Calculated properties

Calculations on PdY₂Te (space group #166) with WC yield a density of electronic states g(E) within roughly 0.2 eV on either side of the Fermi level of 0.647 states/eV per atom and a Fermi velocity averaged over the Fermi surface of 3.299 10⁵ m/s.
With DFT (r2SCAN), we obtain for LaSn2 (space group Fd-3m) a density of electronic states g(E) within roughly 0.2 eV on either side of the Fermi level of 0.731 states/eV per atom, a Drude ħω_p (rms average over x, y and z) of 4.925 eV and a (ρλ)_avg over directions of 13.41 10⁻¹⁶ Ω m².
With HISS+SOC, we obtain for GaAl3N3Sb (space group P3m1) a density of electronic states g(E) within roughly 0.2 eV on either side of the Fermi level of 0.086 states/eV per atom.
Calculations on ReWSe2Te2 (space group P3m1) with r2SCAN+rVV10 yield a density of electronic states g(E) within roughly 0.2 eV on either side of the Fermi level of 0.327 states/eV per atom, an electron spin polarization in an energy window around E_F of 89.61 % and a highest spin moment of any atom of 0.843 μB.
Calculations on Au₂RhTa (space group #123) with DFT (LDA) yield a density of electronic states g(E) within roughly 0.2 eV on either side of the Fermi level of 1.136 states/eV per atom and a Fermi velocity averaged over the Fermi surface of 2.698 10⁵ m/s.
With r2SCAN+D3(BJ), we obtain for Ta₂Se (space group #129) (biaxially strained by +1% in the (001) plane) a density of electronic states g(E) within roughly 0.2 eV on either side of the Fermi level of 0.567 states/eV per atom, a total energy per atom referenced to zero strain of 3.969 meV atom⁻¹ and a mean in-plane stress σ_∥ (positive = tensile) of 3.494 GPa.
With BEEF-vdW, we obtain for AlV₃ (space group #223) a density of electronic states g(E) within roughly 0.2 eV on either side of the Fermi level of 1.812 states/eV per atom, an electron spin polarization in an energy window around E_F of 1.24 % and a highest spin moment of any atom of 0.235 μB.
Calculations on Ga₂Al₂N₃As (space group #156) with hybrid DFT (HSE06) yield a density of electronic states g(E) within roughly 0.2 eV on either side of the Fermi level of 0.062 states/eV per atom.
With DFT (r2SCAN), we obtain for Ga₃AuCa₂ (space group #8) (-2.4% strain applied along the [001] axis) a density of electronic states g(E) within roughly 0.2 eV on either side of the Fermi level of 0.343 states/eV per atom, a total energy per atom referenced to zero strain of 3.126 meV atom⁻¹ and an applied uniaxial stress (σ > 0 for tension) of -2.187 GPa.
With DFT-PBEsol, we obtain for CoZn₃N (space group #123) a density of electronic states g(E) within roughly 0.2 eV on either side of the Fermi level of 0.376 states/eV per atom, an electron spin polarization in an energy window around E_F of 1.15 %, a Voigt–Reuss–Hill shear modulus of 28.01 GPa, an aggregate Young's modulus Y (VRH) of 78.38 GPa, an elastic stiffness coefficient c11 of 147.1 GPa and an elastic stiffness coefficient c12 of 100.7 GPa.
Calculations on Pb₂La₄Ca₂ON (space group #139) with TPSS yield a density of electronic states g(E) within roughly 0.2 eV on either side of the Fermi level of 0.672 states/eV per atom.
With r2SCAN+rVV10, we obtain for Ni₂PdGe₄ (space group #166) ((0001) plane strained biaxially by +4.5%, remaining dimensions unchanged) a density of electronic states g(E) within roughly 0.2 eV on either side of the Fermi level of 0.354 states/eV per atom, a total energy per atom referenced to zero strain of 54.85 meV atom⁻¹ and a mean in-plane stress σ_∥ (positive = tensile) of 11.56 GPa.